DD-PBE0 on HSE06 geometries gives an Al_{Zr}-C_{O} pair in monoclinic zirconia (charge 0, spin 1/2, on the O site with 3 Zr at a mean 2.09 Å, about C1 symmetry, nucleus: Zr with 7 O at 2.06 to 2.29 Å and 1 C at 2.78 Å, 2.78 Å from the atom with the most spin) (remark: this charge is never the stable one) a quadrupole coupling eQVzz/h of ⁹¹Zr of -27.3 MHz and a net spin on the atom (in its Voronoi cell) of 0.044 electrons.